Simulation summary

r2SCAN predicts that a rhodium dopant on a gallium site (RhGa) in gallium mononitride (in its lowest form at each charge) (remark: not checked against measurements) has a trap level Et − Ev (0/−1) of 1.66 eV, a pressure coefficient of the (0/-1) charge transition level with respect to the valence band edge of 12 meV/GPa and a pressure derivative of the (0/-1) level depth below the conduction-band minimum of 24 meV/GPa.
LDA gives wurtzite AlN with La on 16.7% of the cation sites ((0001) film at 0% biaxial strain, one quasi-random Al40La8N48 cell) (remark: the same calculation in r2SCAN+rVV10 missed its lab check) a kt^2 of 5.0 %.
HSE06 ΔSCF gives a Si atom (bonded to 4 O at 1.57 to 1.85 Å; 0.0 Å from the defect's centre; 3.4 Å into the amorphous SiO2 from the interface) at a Si dangling bond (backed by three O) (charge +1; 3.4 Å into the amorphous SiO2 from the interface) in a stack of SiO2 on Si(001) (remark: atoms' shifts narrowly missed their lab check; one small model of the interface; the frozen core made Si's shifts 12% too large in test molecules) a Si 2p core-level shift relative to the same atom in the defect-free structure of 2.45 eV.
rev-vdW-DF2 gives NH₂* decomposition into NH* and H* on ruthenium (0001) precovered with 5.9 NH nm⁻² (1.02 nm² cell) (remark: this method missed its lab check on clean surfaces' barriers; counts from the reactant's rearranged layer) a transition-state energy relative to the separately adsorbed products of 1.32 eV and a transition-state energy relative to that on the clean surface, both referenced to the gas phase of 0.44 eV.
r2SCAN gives interstitial F in amorphous In-Zn oxide (In:Zn = 1:2) (charge -1, as a fluoride ion, with F bonded to In at 2.21 Å, In at 2.26 Å, Zn at 2.28 Å) (remark: a learned potential made the glass) a highest harmonic wavenumber of the defect with the host atoms frozen of 329 cm-1 and a QTAIM charge of that F atom of -0.81 e.
optB88-vdW//rev-vdW-DF2 predicts that SiHI(a) → SiI(a) + H(a) on the Si-terminated (111) face of NiSi₂ (remark: not checked against measurements) has a reaction energy with each species adsorbed separately of -0.23 eV.
r2SCAN predicts that an In atom (bonded to 6 O at 2.09 to 2.28 Å) in amorphous InGaZnO4 (cooled at 3 K/ps) (defect-free, quenched sample 7) (remark: such values missed their lab check, which had only other elements; a learned potential made the glass) has a QCC C_Q for In-115 of -169 MHz and an electric field gradient asymmetry parameter of 0.46.
r2SCAN-D4//ωB97X-D3(BJ) gives gaseous GaCl3(PH3) (name: trichloro(phosphine)gallium) (remark: not checked against measurements) a VIE of 10.20 eV, an adiabatic electron affinity (anion is a weakly bound complex of fragments) of 1.46 eV and a VDE (anion optimizes to a loose complex of fragments) of 3.43 eV.
PBE0-D3(BJ)/SMD//B3LYP-D4 with 12 explicit outer waters predicts that the aqueous speciation reaction [NbO(OH)₃(H₂O)₂] + H₄SiO₄ = [NbO(H₃SiO₄)(OH)₂(H₂O)₂] + H₂O (ligand, in any protonation state: silicate) (remark: not checked against measurements, and ωB97M-V/SMD's mean absolute error on binding constants is 1.8 log units) has a decimal logarithm of the equilibrium constant K at 25 °C of 2.8.
ωB97M-V with measured sublimation enthalpies and rev-vdW-DF2's formation energy of the solid gives the reaction 2 NiCp2(g) + 3 SiH2Cl2(g) → Ni2Si(s) + 4 CpH(g) + 2 SiCl2(g) + 2 HCl(g) (remark: this method missed its lab check) a reaction enthalpy ΔH at T = 298 K of 1.17 eV.
r2SCAN+rVV10 predicts that polar o-phase (Pca21) ZrO₂(001) with NiAl(110) top and bottom contacts shorted together (8 cation planes thick, CsCl-type NiAl strained to fit the film, abrupt single-domain model, polarization counted from cubic fluorite) (remark: not checked against measurements) has a minimum principal strain of the electrode matched to the film (tensile positive) of -7.8 % and a highest eigenvalue of the in-plane strain tensor of the electrode matched to the film (tension positive) of -6.1 %.
ωB97M-V//ωB97X-D3(BJ) gives the gas-phase dissociation LaCl3(PH3)⁺ → LaCl3 + PH3⁺ (remark: not checked against measurements) a 0 K dissociation energy of 1.18 eV.
r2SCAN gives InP (F-43m) with Ge on 6.25% of the P sites (1.2×10²¹ cm⁻³) (periodic array of neutral dopants, at the undoped r2SCAN+rVV10 lattice, no spin-orbit coupling) (remark: not checked against measurements; the mass is rough, as the band is strongly mixed) a Fermi velocity relative to that of the undoped band, corrected for supercell zone folding of 1.04.
rev-vdW-DF2//r2SCAN+rVV10 gives initially bare Mo(110), after adsorbing 28.6 H per nm² (0.84 nm² cell) (remark: a rebuilt layer, which a real surface needn't reach; r2SCAN+rVV10 missed its lab check on level shifts) a work function Φ of 5.22 eV and a ΔΦ relative to the unmodified surface of 0.44 eV.
PBEsol gives Hf₀.₅Zr₀.₅O₂ (polar orthorhombic Pca2₁) doped with Cd on 6.25% of the cation sublattice and charge-balanced by vacancies on 3.12% of O sites (stress-free, one quasi-random Hf15Zr15Cd2O62 cell, single domain, axis 1 the long one and 3 along the polarization as counted from fluorite) (remark: not checked against measurements) a piezoelectric coefficient d33 of -1.6 pm/V, a piezoelectric coefficient d31 of -1.3 pm/V, a piezoelectric coefficient d32 of -3.0 pm/V, a piezoelectric coefficient d15 of -1.4 pm/V, a piezoelectric coefficient d24 of 8.1 pm/V and a film piezoelectric modulus d33,f under substrate clamping, along c of -3.07 pm/V.
PBEsol gives the band of the rock of GeH3 bonded to Si (mixed with the motion of the slab's own bonds; 2 modes per cell) at the reacting site after the step GeH4(g) → GeH3* + H* (at the two atoms of one dimer (bare Si and bare Si)) on clean Si0.5Ge0.5(001)-2×1 (2.5 nm² cell) (remark: not checked against measurements; the product may have lower forms; rough, from few k-points) an in-plane infrared intensity Ix + Iy per cell of 45 km/mol.
r2SCAN+rVV10 predicts that zinc blende AlN with Zn on 12.5% of the cation sites and Ti on 12.5% of the cation sites (stress-free, one quasi-random Al36Zn6Ti6N48 cell) has a volume per cation of 21.56 Å³.
rev-vdW-DF2 predicts that SiHBr2 adsorbed on Si-terminated ZrSi2(021) (axes c < a < b) (remark: this method missed its lab check) has a formation energy taking HBr(g), SiH₄(g) and H₂(g) as reference states of -2.75 eV.
r2SCAN+rVV10 gives polar o-phase (Pca21) Hf₀.₅Zr₀.₅O₂ containing uncompensated O vacancies at a site concentration of 1.56% ((001) film at 0% biaxial strain, one quasi-random Hf16Zr16O63 cell) a Z*(Hf), mean of 5.29 e, a Z*(Zr), mean of 5.21 e and a Z*(O), mean of -2.67 e.
r2SCAN gives Mo at the Σ3 (112)[1-10] symmetric tilt grain boundary in fcc Rh (most stable site, one solute atom per 0.71 nm²) a shortest Mo-Rh distance from the solute of 2.56 Å, a net Bader charge of the Mo solute of 1.06 e and a Voronoi atomic volume of segregated Mo of 13.7 Å³.
HSE06 ΔSCF on r2SCAN geometries predicts that Ge on Si's site next to Te on Si's site in diamond cubic Si (Fd-3m) (charge +2, atom: Si with 3 Si at 2.34 to 2.35 Å and 1 Te at 2.62 Å, 2.6 Å from the defect) (remark: such values missed their lab check; one k-point can split like atoms by about 0.3 eV; the frozen core may make Si's shifts 10 to 20% too large) has a Si 2p core-level shift (CLS) referenced to the ideal bulk crystal of 1.33 eV.
DD-r2SCAN predicts that a complex of the fluorine interstitial and a nitrogen dopant on a carbon site (Fᵢ–N_C) in 4H-carborundum (in its lowest form at each charge) (remark: the pair may not be bound; not checked against measurements) has a min eig(Pij), elastic dipole tensor, q = +2, EF − E_VBM = 0 (positive for expansion) of 5.4 eV, a middle eigenvalue of the elastic dipole tensor, charge state +2, EF at the valence band maximum (positive for lattice expansion) of 6.1 eV and an elastic dipole tensor, max. principal value (q = +2, EF at VBM, > 0 for expansion) of 18.8 eV.
r2SCAN+rVV10 predicts that a gain peak (mostly the antisymmetric deformation of CH3 bonded to Si) in the infrared difference spectrum (after less before, reacting groups only, field normal to the surface, 20 cm-1 line width) of the step O-H* + SiMe2(NMe2)2 → O-SiMe2(NMe2)* + HNMe2 on hydroxylated (101) face of α-cristobalite SiO₂ with 4.9 OH nm⁻² present as single silanols (1.6 nm² cell) (remark: not checked against measurements; the product may have lower forms) has an IR intensity increase ΔI per cell, as one line of the same peak height of 5.4 km/mol.
RPBE-D3(0) on r2SCAN+rVV10 geometries gives a free-standing graphene sheet with one Ne atom on it and a V6 pore (one missing hexagon) whose 6 edge atoms are replaced by O (remark: r2SCAN+rVV10 missed its lab check on the few such cases measured; partly strain, at r2SCAN+rVV10's lattice constant) an ETS − E_sheet − E_gas for permeation of 0.063 eV and an activation energy for permeation from the physisorbed state of 0.107 eV.